At the r²SCAN level, Ca$_{3}$W$_{2}$N$_{6}$ (I4/mmm) shows a compression modulus of 152 GPa.
At the PBEsol level, ZnTlAlSeTe3 (P1) shows a formation energy from the elements of -0.33 eV/atom.